1. La2FeC2 (space group C2/m): DFT (r2SCAN) avg. Bader charge (La) 1.47 e, avg. Bader charge (Fe) 0.33 e, avg. Bader charge (C) -1.63 e
2. rubidium yttrium neptunium sulfide (Rb3Y3NpS8) (space group R-3m): r2SCAN+rVV10 atomic volume 28.7 Å³/atom
3. rubidium zirconium arsenide (Rb2ZrAs2) (space group Ibam): r2SCAN+rVV10 shifted to the HSE06 gap n (E ∥ a, λ = 589 nm) 2.64, RI at 589 nm (along b) 2.66, RI at 589 nm (along c) 1.88
4. Pt5Sn intermetallic (space group C2/m): DFT (r2SCAN) interband part of Im ε(ω) at a photon energy of 0.5 eV 99, interband part of Im ε(ω) at a photon energy of 0.75 eV 64, interband part of Im ε(ω) at a photon energy of 1 eV 49, interband part of Im ε(ω) at a photon energy of 1.25 eV 46, interband part of Im ε(ω) at a photon energy of 1.5 eV 38, interband part of Im ε(ω) at a photon energy of 2 eV 23
5. SrLaSn2 intermetallic (space group P4/mmm): DFT (r2SCAN) average Bader volume of Sr 20.8 Å3, average Bader volume of La 25.2 Å3, average Bader volume of Sn 39.6 Å3
6. Mg2Rh3Ga (space group P-3m1): DFT (r2SCAN) real part of the dielectric constant at a wavelength of 633 nm -3.0, imaginary permittivity ε″ at 633 nm 15
7. K2Mn(SeO3)2 (space group R-3m): r2SCAN+U mean local plus induced spin moment per Mn atom 5 Bohr magnetons
8. Ti2GaSi (space group P21/m): DFT (r2SCAN) real part of the dielectric constant at a wavelength of 633 nm 5.2, imaginary permittivity ε″ at 633 nm 21
9. cobalt tantalum telluride (Co2TaTe2) (space group Pnma): r2SCAN+rVV10 C44 69.2 GPa, C55 13.1 GPa, C66 6.8 GPa
10. yttrium chromate(V) (space group P21/c): r2SCAN+U shifted to the HSE06 gap static refractive index n(0) 2.15, electronic contribution to the dielectric constant 4.64, refractive index at 589 nm 2.30, double refraction at long wavelengths 0.144, birefringence at a wavelength of 589 nm 0.161, absorption threshold for vertical transitions at α = 1 μm⁻¹ 2.32 eV
11. bismuth(III) selenide (space group C2/m): r2SCAN shifted to the HSE06 gap + spin-orbit coupling calculated absorption onset relative to the band gap 0.08 eV, absorption threshold for vertical transitions at α = 10 μm⁻¹ 1.33 eV, direct-transition absorption coefficient α(589 nm) 40 per μm, ideal solar cell efficiency for a 0.5 μm thick absorber with direct absorption only 26.0 %
12. Cu2AsS4 (space group I-42m): DFT (r2SCAN) DOS at EF 0.81 per eV per atom